First-principles data

Calculations on the band of the antisymmetric deformation of CH3 bonded to Si (6 modes per cell) at the reacting site before the step O-SiMe3* + MgCp2 → O-Mg(C5H5)* + Si(C5H5)Me3 (earlier: SiMe3(NMe2) binds at O-H and loses NMe2 as HNMe2) on α-cristobalite SiO2(101) with 4.9 single silanols per nm² (1.6 nm² cell) with PBEsol (remark: not checked against measurements) yield an infrared intensity (per cell, field normal to the surface) of 11 km/mol.

With HSE06 on r2SCAN geometries, we obtain for an O atom (bonded to 2 In and 1 Ga at 1.88 to 2.11 Å) in amorphous In-Ga-Zn oxide (In:Ga:Zn = 3:2:1) (defect-free, quenched sample 7) (remark: such values missed their lab check; a learned potential made the glass) a quadrupole coupling C_Q of ¹⁷O of 5.29 MHz.

With r²SCAN, we obtain for a Ti–F defect pair (Ti_Mo–F_S) in 2H-MoS2 in P6_3/mmc, no. 194 (2H polytype, at the measured lattice, charge -1) (remark: such values missed their lab check, which had only other elements) an initial-state S 2p binding-energy shift from the perfect crystal (mean over 2 atoms 3.4 Å from the defect's centre) of -0.36 eV, an initial-state Mo 3d binding-energy shift from the perfect crystal (mean over 2 atoms 4.0 Å from the defect's centre) of -0.58 eV and an initial-state S 2p binding-energy shift from the perfect crystal (mean over 2 atoms 4.1 Å from the defect's centre) of -0.29 eV.

Calculations on arsenic-substituted AlN in the layered hexagonal structure held planar, with 4.17% of anion sites occupied by As (stress-free, Al48N46As2 cell) with HSE06 on r2SCAN+rVV10 geometries (remark: not checked against measurements) yield an energy relative to the wurtzite phase of 288.0 meV per formula unit.

With r2SCAN molecular dynamics, we obtain for the recoil ejection of CuH from the surface of clean Cu(111) + 1.5 H/nm² (kick along the outward normal to the group CuH as a whole with ligands that it shared with its neighbours, which has 9 Cu-Cu and 2 H-Cu bonds to the surface and whose Cu lies 0.96 Å below the highest atom, 0.66 nm² cell at 0 K, one trajectory after a recoil of 4.856 eV) a gain in potential energy (at 145.28 fs) of 4.23 eV and a gain in potential energy (at 192.39 fs) of 4.35 eV.

Calculations on an In atom (bonded to 5 O; to 6 O without the defect; 2.41 Å from the defect) at an O vacancy (charge 0; the missing O was bonded to 2 In, 1 Ga and 1 Zn; nearest metals Zn at 1.7 Å, Ga at 2.0 Å, In at 2.4 Å, In at 2.6 Å and Ga at 3.2 Å) in In-Ga-Zn oxide (amorphous, 4:1:1 metal atomic ratio) with r²SCAN (remark: not checked against measurements; a learned potential made the glass; with the core hole its sign may differ) yield an initial-state In 1s binding-energy shift (relative to its element's mean in the defect-free film) of 0.48 eV and an initial-state In 1s binding-energy shift (relative to the same atom without the defect) of 0.42 eV.

Calculations on a Te substitutional on O in beta-Ga2O3 (charge +1, spin 1/2, on the O site with 3 Ga at a mean 1.91 Å, about Cs symmetry, nucleus: Ga with 6 O at 1.94 to 2.10 Å, 4.37 Å from the atom with the most spin, mean of 2 alike) with HSE06 (remark: this charge is never the stable one) yield a quadrupole coupling eQVzz/h of ⁶⁹Ga of 11.5 MHz, a field-gradient asymmetry η of 0.30, a net spin on the atom (in its Voronoi cell) of 0.004 electrons, a net s spin on the atom (in its PAW sphere) of 0.001 electrons, a net p spin on the atom (in its PAW sphere) of 0.003 electrons and a net d spin on the atom (in its PAW sphere) of 0.002 electrons.

With ωB97M-V//r2SCAN+rVV10, we obtain for the ligand transfer F* + HI → I* + HF, which hands I to a top Ga atom (originally bonded to 5 F) on five-coordinate site of GaF3(01-12) (2.01 nm² cell) (remark: r2SCAN+rVV10 missed its lab check on barriers; a barrierless path may exist; a lower path may exist; the product has a lower form; the saddle may be that of another motion) an overall barrier (largest rise from any state to a later one, desorption included) of 1.42 eV.

Calculations on the aqueous oxidation of the Si-P bond of Si(OH)3-PH2 (a cluster model of phosphorus-doped silicon) by HO2⁻ (3 further explicit waters, etchant at 1 mol/L, multistep oxidation) with PBE0-D3(BJ)/SMD//B3LYP-D4 (remark: this method missed its lab check) yield a Gibbs energy of the product complex relative to the separated reactants (25 °C) of -414.2 kJ/mol.

Calculations on an O atom (bonded to 4 In; 3.43 Å from the defect) at interstitial H (charge -1; as a hydroxyl; nearest metals Zn at 2.2 Å, In at 2.3 Å, In at 2.6 Å, In at 2.8 Å and In at 3.4 Å) in a-InZnO (In:Zn = 5:1) with HSE06 on r2SCAN geometries (remark: such values missed their lab check; a learned potential made the glass; it may ionize in a larger cell; metals trap two of the electrons, and in HSE06 such forms are almost never as stable as charge +1; the sign means little, as η is near 1) yield a quadrupole coupling C_Q of ¹⁷O of -1.63 MHz.

Calculations on the etch step (*Ge)2(*GeH)Ge(SH) + HF(g) + H2O(g) → (*Ge)(*GeH)GeF(SH) + *GeH + H2O(g) (HF breaking the Ge-Ge back bond, with H2O as the proton's relay) on Ge(100)-(2×1) with one SH and one H on each dimer, all SH on the same side of the dimer row (at a site where one Ge atom starts bonded to S at 2.26, Ge at 2.45, Ge at 2.46, Ge at 2.50 Å, 1.28 nm² cell) with r2SCAN+rVV10 yield a length of the new Ge-F bond in the product of 1.77 Å and a length of the new Ge-H bond in the product of 1.53 Å.

Calculations on the surface step Ti(CH3)Cl3* + H* → TiCl3* + CH4* on Si-terminated C54-TiSi2(111) with 17.6 H per nm² already adsorbed (1.36 nm² cell) with r2SCAN+rVV10//rev-vdW-DF2 (remark: the same calculation in rev-vdW-DF2 missed its lab check on clean surfaces' barriers; the layer has a lower arrangement that the search missed; the barrier may be far too high, as the path may not begin at the reactant's lowest pose; the surface itself rearranges; the layer rearranges into a higher form than its reference, and a lower one may exist; the search may have missed a lower arrangement of the layer; may include a further rebuilding of the surface) yield an energy of the transition state less that on the clean surface, both relative to the gas of 0.86 eV.

With RPBE//rev-vdW-DF2, we obtain for MoO2(acac)2 on Mo(321) bearing 5.4 Al per square nanometre (1.67 nm² cell, acac: acetylacetonate) (remark: the same calculation in rev-vdW-DF2 missed its lab check on clean surfaces; an adsorbed state may be short-lived; the clean surface was searched harder than the layer) a change in adsorption energy from the clean surface (positive if weaker) of 0.80 eV.

Calculations on CN adlayer on Al-terminated Ni2Al3(10-11) (1.21 nm² cell) with optB88-vdW//rev-vdW-DF2 (remark: not checked against measurements; the surface itself rearranges; may be far too high, as forms that rebuild the surface were set aside) yield a mean formation energy per adsorbate (10.8 per nm², against CH4(g), NH3(g) and H2(g)) of 2.39 eV.

Calculations on the reaction O-H* + InMe3 → O-InMe2* + CH4 (first ligand exchange) on hydroxylated monoclinic ZrO2(001), with 7.5 bridging OH per nm² (1.07 nm² cell) with r2SCAN+rVV10 (remark: this method missed its lab check on barriers) yield an activation barrier (from the adsorbed state) of 0.52 eV, a transition-state energy (relative to the separated reactants) of -0.65 eV, a reverse barrier (from the adsorbed products) of 1.68 eV and an overall barrier (largest rise from any state to a later one, desorption included) of 0.52 eV.

Calculations on the reaction In-O + H2 → In-H + H-O of one molecule with one In-O bond in amorphous phase of InGaZnO4 (lowest found in a search over such bonds) with PBE0-D3(BJ) on r2SCAN+rVV10 geometries (remark: barely checked against measurements; a learned potential made the glass; probably about 0.2 eV too low, to judge by coupled cluster on molecules; the search is unsure in glasses with a metal; reducing the cations instead may be far more favourable; includes a lasting rearrangement of the glass) yield a transition-state energy (relative to the free gas and the empty glass) of 0.56 eV.

Calculations on the band of the bend of NH bonded to two Si (the lower in wavenumber of 2 such; one mode per cell) at the reacting site after the step N-H* + SiMe3(NMe2) → N-SiMe3* + HNMe2 on NH2/H-terminated Si(100)-(2×1) (one of each per dimer, all NH2 on the same side of the dimer row) (1.2 nm² cell) with r2SCAN+rVV10 (remark: not checked against measurements; the product may have lower forms) yield an infrared intensity (per cell, field normal to the surface) of 4.7 km/mol.

With RPBE//rev-vdW-DF2, we obtain for the reaction SiHCl3* → SiCl3* + H* on Si-terminated MnP-type RhSi(011) (axes b < a < c) precovered with 3.8 PF3 per nm² (1.58 nm² cell) (remark: it binds differently on the clean surface) an energy of the transition state less that on the clean surface, both relative to the gas of 1.06 eV.

With rev-vdW-DF2//r2SCAN+rVV10, we obtain for the etch reaction PbF2(s) + HI(g) → PbFI(g) + HF(g) of bulk solid PbF2 in Fm-3m (remark: only r2SCAN+rVV10 has a lab check's verdict) an overall reaction energy per atom removed of 1.68 eV.

With r²SCAN, we obtain for a Li–C defect pair (Li_Al–C_N) in AlN (charge -2, C3v symmetry) a mean distance from C to 3 Al neighbours (for the defect's C) of 1.892 Å, a mean distance from Li to 3 N neighbours (for the defect's Li) of 1.995 Å and a net spin moment of 1 μB.

Calculations on an In atom (bonded to 6 O; 3.74 Å from the defect) at an O vacancy (charge +2; the missing O was bonded to 3 In and 1 Zn; nearest metals Zn at 2.0 Å, In at 2.4 Å, In at 2.5 Å, In at 2.6 Å and In at 3.3 Å) in a-InZnO (In:Zn = 2:1) with LAK on r2SCAN geometries (remark: such values missed their lab check, which had only other elements; a learned potential made the glass) yield a quadrupole coupling C_Q of ¹¹⁵In of -107 MHz.

With r²SCAN, we obtain for an O atom (bonded to 2 In and 1 Ga; 3.22 Å from the defect) at an O vacancy holding one H (charge -1; as H on metal; the missing O was bonded to 3 In and 1 Ga; nearest metals In at 2.1 Å, In at 2.2 Å, Ga at 2.5 Å, In at 2.7 Å and In at 3.6 Å) in a-InGaO (In:Ga = 3:1) (remark: such values missed their lab check; a learned potential made the glass; it may ionize in a larger cell; metals trap two of the electrons, and in HSE06 such forms are almost never as stable as charge +1) a quadrupole coupling C_Q of ¹⁷O of 5.14 MHz and a field-gradient asymmetry η of 0.47.

With r2SCAN+rVV10, we obtain for Ca-Ti co-doped h-BN-like GaN (16.7% Ca, 16.7% Ti of cation sites), constrained to be planar (clamped to the wurtzite phase's (0001) plane at +2% biaxial strain, one quasi-random Ga32Ca8Ti8N48 cell) (remark: not checked against measurements) an energy relative to the wurtzite film of 284.4 meV per formula unit.

Calculations on a Ti–P defect pair (Ti_Hf–P_Si) in HfSiO4 in I4_1/amd, no. 141 (charge 0, spin 1/2, about C2v symmetry, nucleus: P with 4 O at 1.52 to 1.56 Å, part of the defect, 3.22 Å from the atom with the most spin) with HSE06 (remark: the isotropic part lacks core polarization) yield a principal ³¹P hyperfine value (smallest in size) of 0.38 MHz, a principal ³¹P hyperfine value (middle in size) of 0.38 MHz and a principal ³¹P hyperfine value (largest in size) of -2.50 MHz.